First-principles data

DFT (PBEsol) run on interstitial O at the metastable form of the coincidence interface of C54 TiSi2(001) with N-terminated TiN(111), one solute atom per 1.38 nm², matched at 7:19 surface cells, rotated by 4.2°, TiN strained by -3.1% and -3.6%, with a the shortest axis and c the longest (remark: the same calculation in r2SCAN missed its lab check; an idealized interface, with no sites tried inside the TiN; the clean interface may be only metastable; the fracture surfaces are metastable; the conductor would break within itself first) finished: effect of solute on work of separation, per solute atom, Rice-Wang (positive = cohesion-enhancing, negative = embrittling), TiN-side fracture surface carrying the solute = 3.59 eV